Simulation summary

shorted metal-ferroelectric-metal structure of Pca2_1 Hf0.5Zr0.5O2(001) with Ti-terminated TiN(111) as top and bottom electrodes, 8 cation planes thick, ordered alloy, rock-salt TiN strained to fit the film, abrupt single-domain model, polarization counted from cubic fluorite, with V in place of all the outermost cations and 1/2 O added for each outermost cation at its top interface, polarized away from the top interface, at the interface that the polarization points toward by r2SCAN+rVV10 (remark: not checked against measurements; some inner layers became distorted; the film reconstructed here) → number of contacts per unit area between film O and electrode Ti atoms 22.7 per nm², closest O(film)···Ti(electrode) contact 2.08 Å, average O–Ti contact length (O in the film, Ti in the electrode) 2.18 Å, number of contacts per unit area between film Hf and electrode Ti atoms 11.4 per nm², closest Hf(film)···Ti(electrode) contact 2.88 Å, average Hf–Ti contact length (Hf in the film, Ti in the electrode) 3.21 Å